First-principles data

Calculations on gaseous Ni(NH3) (name: amminenickel) with ωB97M-V without VV10//ωB97X-D3(BJ) (remark: not checked against measurements; a ground state's spin is unsure; spin-contaminated) yield an electronic contribution to the mean static polarizability of 14.4 Å³.
Calculations on gaseous GaMeBr2 (name: dibromo(methyl)gallium) with ωB97M-V without VV10//ωB97X-D3(BJ) (remark: not checked against measurements) yield an electronic contribution to the mean static polarizability of 12.7 Å³.
Calculations on gaseous Si(OtBu)3 (name: tris(tert-butoxo)silicon) with ωB97M-V without VV10//ωB97X-D3(BJ) (remark: not checked against measurements) yield an electronic contribution to the mean static polarizability of 28.0 Å³.
Calculations on gaseous GaMe(OtBu) (name: (tert-butoxo)(methyl)gallium) with ωB97M-V without VV10//ωB97X-D3(BJ) (remark: not checked against measurements) yield an electronic contribution to the mean static polarizability of 15.7 Å³.
Calculations on gaseous SnCl(NMe2) (name: chloro(dimethylamido)tin) with ωB97M-V without VV10//ωB97X-D3(BJ) (remark: not checked against measurements) yield an electronic contribution to the mean static polarizability of 13.9 Å³.
With ωB97M-V without VV10//ωB97X-D3(BJ), we obtain for gaseous AlMe2(SH) (name: dimethyl(sulfanyl)aluminium) (remark: not checked against measurements) an electronic contribution to the mean static polarizability of 11.1 Å³.
With ωB97M-V without VV10//ωB97X-D3(BJ), we obtain for gaseous ZnEt(NH2) (name: amido(ethyl)zinc) (remark: not checked against measurements) an electronic contribution to the mean static polarizability of 9.08 Å³.
With ωB97M-V without VV10//ωB97X-D3(BJ), we obtain for gaseous TeH(iPr) (name: hydrido(isopropyl)tellurium) (remark: not checked against measurements) an electronic contribution to the mean static polarizability of 12.1 Å³.
With ωB97M-V without VV10//ωB97X-D3(BJ), we obtain for gaseous ZnEt2(OMe2) (name: (dimethyl ether)diethylzinc) (remark: not checked against measurements) an electronic contribution to the mean static polarizability of 16.4 Å³.
With ωB97M-V without VV10//ωB97X-D3(BJ), we obtain for gaseous AlH(PH3) (name: hydrido(phosphine)aluminium) (remark: not checked against measurements) an electronic contribution to the mean static polarizability of 12.1 Å³.
Calculations on gaseous SiCl(NMe2)3 (name: chlorotris(dimethylamino)silane) with ωB97M-V without VV10//ωB97X-D3(BJ) (remark: not checked against measurements) yield an electronic contribution to the mean static polarizability of 20.6 Å³.
With ωB97M-V without VV10//ωB97X-D3(BJ), we obtain for gaseous TiCpF3 (name: (cyclopentadienyl)trifluorotitanium) (remark: not checked against measurements) an electronic contribution to the mean static polarizability of 12.4 Å³.
With ωB97M-V without VV10//ωB97X-D3(BJ), we obtain for gaseous NO (name: nitric oxide) (remark: not checked against measurements) an electronic contribution to the mean static polarizability of 1.73 Å³.
With ωB97M-V without VV10//ωB97X-D3(BJ), we obtain for gaseous Pt(allyl)2 (name: bis(allyl)platinum) (remark: not checked against measurements) an electronic contribution to the mean static polarizability of 16.0 Å³.
With ωB97M-V without VV10//ωB97X-D3(BJ), we obtain for gaseous Ir(PF3)2 (name: bis(trifluorophosphine)iridium) (remark: not checked against measurements) an electronic contribution to the mean static polarizability of 13.2 Å³.
Calculations on gaseous TaF5(SMe2) (name: (dimethyl sulfide)pentafluorotantalum) with ωB97M-V without VV10//ωB97X-D3(BJ) (remark: not checked against measurements) yield an electronic contribution to the mean static polarizability of 13.0 Å³.
With ωB97M-V without VV10//ωB97X-D3(BJ), we obtain for gaseous InCl2(NEtMe) (name: dichloro(ethylmethylamido)indium) (remark: not checked against measurements) an electronic contribution to the mean static polarizability of 16.4 Å³.
With ωB97M-V without VV10//ωB97X-D3(BJ), we obtain for gaseous Rh(EtCp)(C2H4) (name: (ethylcyclopentadienyl)(ethylene)rhodium) (remark: not checked against measurements) an electronic contribution to the mean static polarizability of 20.5 Å³.
With ωB97M-V without VV10//ωB97X-D3(BJ), we obtain for gaseous Y(SH)2 (name: bis(sulfanyl)yttrium) (remark: not checked against measurements) an electronic contribution to the mean static polarizability of 19.7 Å³.
Calculations on gaseous CuCl(OH) (name: chloro(hydroxo)copper) with ωB97M-V without VV10//ωB97X-D3(BJ) (remark: not checked against measurements) yield an electronic contribution to the mean static polarizability of 8.08 Å³.
Calculations on gaseous Ta(NMe2)5 (name: pentakis(dimethylamido)tantalum (PDMAT)) with ωB97M-V without VV10//ωB97X-D3(BJ) (remark: not checked against measurements) yield an electronic contribution to the mean static polarizability of 33.5 Å³.
Calculations on gaseous GaMe2(CH2tBu) (name: dimethyl(neopentyl)gallium) with ωB97M-V without VV10//ωB97X-D3(BJ) (remark: not checked against measurements) yield an electronic contribution to the mean static polarizability of 17.5 Å³.
Calculations on gaseous ZrF4(OH2) (name: aquatetrafluorozirconium) with ωB97M-V without VV10//ωB97X-D3(BJ) (remark: not checked against measurements) yield an electronic contribution to the mean static polarizability of 6.52 Å³.
Calculations on gaseous CHFBrI (name: bromofluoroiodomethane) with ωB97M-V without VV10//ωB97X-D3(BJ) (remark: not checked against measurements) yield an electronic contribution to the mean static polarizability of 10.6 Å³.